- initially bare Mo(110), then modified (added F: 3.6 per nm²), recoil ejection of MoF from the surface, kick along the outward normal to the group MoF as a whole with ligands that it shared with its neighbours, which has 10 Mo-Mo and 2 F-Mo bonds to the surface and whose Mo lies 1.43 Å below the highest atom, 0.84 nm² cell at 0 K, one trajectory after a recoil of 9.093 eV: r²SCAN molecular dynamics magnetic moment summed over the atomic spheres of the MoF at 147.11 fs 3.92 μ_B, magnetic moment summed over the atomic spheres of the MoF at 194.71 fs 3.98 μ_B, magnetic moment summed over the atomic spheres of the MoF at 260.09 fs 4.03 μ_B